Simulation summary

PBEsol ΔSCF on HSE06+D3(BJ) geometries gives a W atom (bonded to 5 Se at 2.47 to 2.52 Å; 2.9 Å from the defect's centre; 3.0 Å into the monolayer WSe2 from the other interface) at a Se vacancy with added 2 F (charge -1; spin moment 1 μB; 1.3 Å into the monolayer WSe2 from the interface) in a stack of amorphous HfO2 on monolayer WSe2 (remark: atoms' shifts narrowly missed their lab check; one small model of the interface) an initial-state part of the W 4f shift (relative to the mean line inside the monolayer WSe2 without the defect) of -0.37 eV and a final-state (screening) part of the W 4f shift (relative to the mean line inside the monolayer WSe2 without the defect) of 0.00 eV.